Within r²SCAN, an O atom (bonded to 1 In and 2 Ga; 3.70 Å from the defect) at an O vacancy (charge +2; the missing O was bonded to 3 In and 1 Zn; nearest metals In at 2.2 Å, Zn at 2.3 Å, In at 2.4 Å, In at 2.6 Å and Ga at 3.1 Å) in amorphous InGaZnO4 (remark: not checked against measurements; a learned potential made the glass; without the cell's charged background, about 0.2 eV higher per unit of positive charge; with the core hole its sign may differ) is found to have an initial-state O 1s core-level binding energy shift relative to the O average in the defect-free film of 0.51 eV and an O 1s binding energy shift in the initial-state approximation, relative to the same atom without the defect of 0.08 eV.